Calculated properties

[DFT (PBEsol)] TaMoSe4 (Pmma): density of states within about 0.4 eV of the Fermi level = 0.556 states/eV per atom
[DFT (PBEsol)] (100)-oriented AlCu2BS4 surface (I-4, no. 82), 12.7 Å thick film (remark: doubtful: the cells may differ in a second way, such as a distortion that only some of them made, so their differences needn't come from the stated change): electron affinity = 4.89 eV
[DFT (r2SCAN)] Yb9Si13Ge2 (R3, no. 146), distant dopant pair (remark: doubtful): density of states within about 0.4 eV of the Fermi level = 3.897 states/eV per atom
[hybrid DFT (HSE06)] CuAg3, thin film exposing the (110) face, t_film ≈ 8 Å, surface ∥ parent {100}_cubic, outermost Ag → Au: calculated band gap = 0.00 eV